First-principles data

Calculations on the (101) surface of Ba3Mg2 in P4/mmm (16.8 Å film) with DFT-r2SCAN yield an E_vac − EF of 2.67 eV.

With OFR2, we obtain for the (11-20) surface of Pt3Pd2Zn4 in P-3m1 (8.5 Å film) an E_vac − EF of 4.84 eV.

Calculations on a neutral Ga-on-Se antisite (site 4 of 7) in a sheet of In6Ga2TeSe7 (32-atom cell) with DFT-r2SCAN (remark: doubtful) yield an E_vac − EF of 5.02 eV.

With WC, we obtain for the (100) facet of orthorhombic silver(III) fluoride (AgF3) in No. 62 (8.6 Å film) (remark: doubtful) an E_vac − EF of 8.46 eV.

With DFT-HSE06, we obtain for the (101) surface of Nb2Co2In in P4/mbm (7.0 Å film) an E_vac − EF of 3.69 eV.

With v2-sregTM, we obtain for the (100) facet of tetragonal Mn4P2U in No. 136 (10.4 Å film) (remark: doubtful) an E_vac − EF of 4.65 eV.

Calculations on a film with its surfaces parallel to the (110) planes of Al4Co5Fe (about 8 Å thick) with DFT-PBEsol yield an E_vac − EF of 4.96 eV.

With BEEF-vdW, we obtain for the (101) facet of tetragonal AgAu4Mn in No. 123 (6.3 Å film) (remark: not the ground state) an E_vac − EF of 4.99 eV.